1. TaFePt2 in I4/mmm, no. 139: EAM (force field) (remark: without LO-TO splitting) highest Γ-point phonon frequency 217 cm^-1
2. Ir2PdGa3 in P4/mmm, no. 123: DFT (PBEsol) (remark: without LO-TO splitting) highest Γ-point phonon frequency 245 cm^-1
3. LaPdAg2In4 in R-3m: MACE-MPA-0 (machine-learned potential) (remark: without LO-TO splitting) highest Γ-point phonon frequency 134 cm^-1
4. V6Mo in C2/m, no. 12: PET-MAD-S 1.6 (machine-learned potential) (remark: without LO-TO splitting) highest Γ-point phonon frequency 251 cm^-1
5. MgCd3STe3 in R3m: DFT (PBEsol) (remark: without LO-TO splitting) highest Γ-point phonon frequency 281 cm^-1
6. HfCoSi in P4/nmm: DFT (PBEsol) (remark: without LO-TO splitting) highest Γ-point phonon frequency 412 cm^-1
7. TaIr2Ga in I4/mmm: PET-MAD-S 1.6 (machine-learned potential) (remark: without LO-TO splitting) highest Γ-point phonon frequency 202 cm^-1
8. CaPb2Te3 in Immm, no. 71: SevenNet-0 (machine-learned potential) (remark: without LO-TO splitting) highest Γ-point phonon frequency 140 cm^-1
9. YRu4P2 in P42/mnm, no. 136: DFT (PBEsol) (remark: without LO-TO splitting) highest Γ-point phonon frequency 391 cm^-1
10. Sr2PtZn in P21/m, no. 11: DFT (PBEsol) (remark: without LO-TO splitting) highest Γ-point phonon frequency 171 cm^-1
11. MgAg2GeS4 in I-4, no. 82: PET-OMat-S (machine-learned potential) (remark: without LO-TO splitting) highest Γ-point phonon frequency 352 cm^-1
12. Ti5InBi2 in I4/mcm, no. 140: DFT (PBEsol) (remark: without LO-TO splitting) highest Γ-point phonon frequency 290 cm^-1
13. Ba2Cu3O5 in Immm, no. 71: MACE-MPA-0 (machine-learned potential) (remark: without LO-TO splitting) highest Γ-point phonon frequency 477 cm^-1
14. CsAsH in C2/m, no. 12: PET-OMAD-S (machine-learned potential) (remark: without LO-TO splitting) highest Γ-point phonon frequency 1930 cm^-1
15. SrAu4ZnIn in I-4m2, no. 119: PET-OMAD-S (machine-learned potential) (remark: without LO-TO splitting) highest Γ-point phonon frequency 205 cm^-1
16. TaAu5 in C2/m: EAM (force field) (remark: doubtful: it relaxed to a cell whose proportions differ from the given one's by over 8%; without LO-TO splitting) highest Γ-point phonon frequency 126 cm^-1